- bare NiSi(010), in the setting Pnma, whose b is the shortest axis, C atom (bonded to O and Mo, and to Si and Ni of the surface) of intact adsorbed Mo(CO)6, coverage 0.89 per nm²: r²SCAN+rVV10 (remark: the thin slab distorts; the surface is metastable, as it has a lower form; at best metastable, as a reacted form is lower; a bond of the surface opens) bond length C-O 1.36 Å, bond length C-Mo 2.28 Å, bond length C-Si (to the surface) 1.83 Å, bond length C-Ni (to the surface) 2.02 Å, height above the adsorbate-free surface's top heavy atom 1.3 Å
- hydroxylated (-111) surface of monoclinic HfO₂ with 2.3 terminal and 2.3 bridging OH groups per nm², C atom (bonded to O and W, and to O of the surface) of intact adsorbed W(CO)6, coverage 0.76 per nm²: r²SCAN+rVV10 (remark: a bond of the surface opens) bond length C-O 1.28 Å, bond length C-W 2.21 Å, bond length C-O (to the surface) 1.32 Å, height above the adsorbate-free surface's top heavy atom 0.5 Å